Simulation summary

formula & space group & system & method & remark & result & measured \\
\hline
τ-AlMn & - & +0.5% [100] uniaxial strain & HISS & doubtful & wavenumber of the lowest-lying optical phonon at the Brillouin zone centre (negative if imaginary) 220.2 1/cm & - \\
monoclinic WYMgSrO$_{6}$ & Cm & - & MACE-MPA-0 (machine-learned potential) & - & bulk modulus B$_{0}$ 128 GPa & - \\
tetragonal MoNbTiSi$_{5}$ & P4/mmm & - & DFT-PBEsol & - & wavenumber of the lowest-lying optical phonon at the Brillouin zone centre (negative if imaginary) -92.54 1/cm & - \\
griceite (LiF) & - & - & WC & - & calculated band gap 9.1 eV & band gap 14.2 eV (single crystal, direct) \\
hexagonal AuCaB & P-6m2 & - & DFT-HSE06 & doubtful & avg. Fermi velocity v$_{F}$ 6.747 10⁵ m/s & - \\
rhombohedral Sc$_{2}$SiGeSe$_{6}$ & R3 & -4.5% biaxial strain parallel to (0001) & rVV10 & without LO-TO splitting & top zone-centre optical mode 438 1/cm & - \\
MoVS3Se & P3m1 & - & r2SCAN+D3(BJ) & - & mass per unit volume 4.884 g/cm3; average distance from each atom to its closest neighbor 2.399 Å; cell parameter a 3.205 Å; length of lattice vector c 12.31 Å; Mo-site bond length averaged over the 6 nearest neighbours 2.456 Å & - \\
tetragonal InSi$_{5}$ & P4/mmm & - & DFT-HSE06 & - & density of electronic states g(E) within roughly 0.2 eV on either side of the Fermi level 0.376 states/eV per atom & - \\